Calculated properties

hybrid DFT (HSE06) predicts that the (10-10) surface of KNa2 (P63/mmc) (19.0 Å film) has an electron work function of 2.43 eV. hybrid DFT (HSE06) predicts that an iridium atom occupying a cobalt lattice site in Al6Rh2CoRu3 (Cmmm) (1/4 substitution) has a density of electronic states g(E) within roughly 0.4 eV on either side of the Fermi level of 0.268 states/eV per atom. DFT (r2SCAN) gives ScGdO3 (P21/m) (remark: doubtful) a hole eff. mass (directional harmonic avg.) of 2.841 m_0. r2SCAN+SOC gives AgCdCa2 (P4/mmm) (remark: doubtful: it includes the strain energy of another functional's geometry) a mixing energy relative to CaAg and CaCd in the Pm-3m structure of 18.66 meV per atom. rVV10 gives ScSbS3 (P21/m) an average volume per atom of 23.8 A^3/atom. r2SCAN+rVV10 predicts that Fe2LiKCs4F12 (R-3m) has a maximum spin magnetic moment on a single atom of 4.142 μB. DFT (LDA) gives ScInSi2O7 (Imma) (remark: doubtful: it includes the strain energy of another functional's geometry) a ΔHf of -3.01 eV atom⁻¹. DFT (r2SCAN) gives the Ni2TiSi2(100) surface (P4/nmm) (7.1 Å thick) a density of electronic states g(E) within roughly 0.2 eV on either side of the Fermi level of 0.630 states/eV per atom. In the lab, undoped CdP2 (phase not stated) shows a band gap of 2.02 eV. DFT (r2SCAN) predicts that a nickel atom occupying a cadmium lattice site in CdP2 (Pna21) (1/8 substitution) has a calculated largest eigenvalue gap in the neighborhood of the Fermi level of 0.928 eV and a calculated ε(lowest unoccupied) − ε(highest occupied) of 0.236 eV. PET-MAD-S 1.6+D3(BJ) (machine-learned potential) predicts that Ga2Li10SeS7 (Pm) (two widely spaced dopants) has a pair association energy (negative favors association) of -0.011 eV. DFT-PBEsol gives neutral interstitial oxygen in MoBaSbO6 (P312) (27-atom simulation cell) a density of electronic states g(E) within roughly 0.4 eV on either side of the Fermi level of 0.100 states/eV per atom. DFT-PBEsol predicts that a (010)-cut slab of AlTi2 (approximately 9 Å thick, with In on the outermost Al sites) has an average distance from each atom to its closest neighbor of 2.739 angstrom, a thickness between the outermost atoms of 7.448 angstrom and a shortest interatomic distance between a substituted site and the remainder of the film of 2.869 angstrom. DFT (LDA) gives the ZnHgSSe(010) surface (Pm) (10.1 Å thick) (remark: doubtful: it includes the strain energy of another functional's geometry) a surface energy per unit area of 0.40 J m-2. DFT (r2SCAN) predicts that the IrTi2(100) surface (I4/mmm) (6.1 Å thick) has a density of electronic states g(E) within roughly 0.2 eV on either side of the Fermi level of 1.015 states/eV per atom. vdW-DF-C09 gives the V3Ti(001) surface (Cmcm) (8.4 Å thick) (remark: doubtful: it includes the strain energy of another functional's geometry) a surface energy per unit area of 2.66 J m-2. hybrid DFT (HSE06) gives neutral selenium on the tin site in a sheet of SnPdSe4 (36-atom host supercell, chemical potentials taken from the elemental phases) an E_form of 2.13 eV. DFT (r2SCAN) predicts that the Sc3Te2Se2(110) surface (C2/m) (7.4 Å thick) has a surface energy per unit area of 0.66 J m-2. HISS gives a zinc atom occupying a niobium lattice site (12-fold site) in Nb5Te4 (I4/m) (1/25 substitution) a density of electronic states g(E) within roughly 0.4 eV on either side of the Fermi level of 0.288 states/eV per atom. PET-MAD-S 1.6 (machine-learned potential) predicts that Hf8SbAs3 (Amm2) has an average volume per atom of 19.7 A^3/atom. DFT-PBEsol gives a neutral Hf vacancy in HfZr2O (Pnna) (32-atom cell) a density of electronic states g(E) within roughly 0.4 eV on either side of the Fermi level of 0.642 states/eV per atom. DFT (r2SCAN) gives Ca4H6BrCl (C2/m) a theoretical density of 2.678 g cm⁻³, an average distance from each atom to its closest neighbor of 2.409 angstrom, an a of 15.02 angstrom, a length of lattice vector b of 3.870 angstrom, a cell length c of 6.717 angstrom and a conventional-cell β of 116.5 deg. DFT-PBEsol gives TiCu9In2 (R-3m) a density of electronic states g(E) within roughly 0.4 eV on either side of the Fermi level of 0.515 states/eV per atom. HSE03 predicts that InAu4Si (P-1) has a density of electronic states g(E) within roughly 0.4 eV on either side of the Fermi level of 0.268 states/eV per atom. SG4 predicts that SrLi2Se2 (P-3m1) has a stiffness matrix element C13 of 23.52 GPa, a stiffness matrix element C33 of 76.43 GPa, a stiffness matrix element C44 of 29.38 GPa, a Voigt-Reuss-Hill Poisson ratio ν_VRH of 0.220, a longitudinal sound velocity vl (polycrystalline) of 4.420 km s⁻¹ and a polycrystalline shear wave velocity of 2.649 km s⁻¹.